Simulation summary

binary-encounter-Bethe (BEB) theory on G0W0 levels//ωB97X-D3(BJ) predicts that gaseous RhH(PF3)3 (name: hydridotris(trifluorophosphine)rhodium) (remark: not checked against measurements) has an electron-impact total ionization cross section (TICS) at 70 eV of 23.1 Å², an electron-impact total ionization cross section (TICS) at 100 eV of 24.1 Å², an electron-impact total ionization cross section (TICS) at 200 eV of 21.4 Å², an electron-impact total ionization cross section (TICS) at 500 eV of 13.8 Å² and an electron-impact total ionization cross section (TICS) at 1000 eV of 8.71 Å².

HSE predicts that the Al–Al complex (Al_{Hf}–Al_{Hf}) in monoclinic HfO₂ in P2₁/c (lowest-energy configuration for each charge state) (remark: not checked against measurements) has a ΔE^f (q = 0, hydrostatic, ΔV/V0 = -1.5%) of -172 meV, a ΔE^f (q = 0, hydrostatic, ΔV/V0 = +1.5%) of 148 meV, a formation enthalpy change of the defect in charge state 0 with -2% equibiaxial strain in the (001) plane of -863 meV, a formation enthalpy change of the defect in charge state 0 with +2% equibiaxial strain in the (001) plane of 542 meV, a ΔEf (q = 0) at -1% strain under uniaxial stress along [100] of -82 meV and a ΔEf (q = 0) at +1% strain under uniaxial stress along [100] of 75 meV.

GGA-PBEsol gives the band of the wag of NH2 bonded to Mo (one mode per cell) at the reacting site after the step O-MoOCl3* + NH3 → O-MoOCl2(NH2)* + HCl (earlier: MoOCl4 binds at O-H and loses Cl as HCl) on alpha-cristobalite SiO₂ (101) surface carrying 4.9 × 10¹⁴ single silanols/cm² (1.6 nm² surface cell) (remark: such values missed their lab check in r2SCAN+rVV10; the product may have lower forms) a ν̃_harm of 845 cm-1.

r2SCAN+rVV10//rev-vdW-DF2 predicts that the reaction SiHCl3* → SiHCl2* + Cl* on Si-terminated tetragonal WSi2(112) precovered with 14.5 Si per nm² (1.24 nm² cell) (remark: the same calculation in rev-vdW-DF2 missed its lab check on clean surfaces' barriers; the search may have missed a lower arrangement of the layer; the saddle is mainly another motion than the bond's breaking) has a transition-state energy referenced to the vapor-phase reactant of 0.01 eV.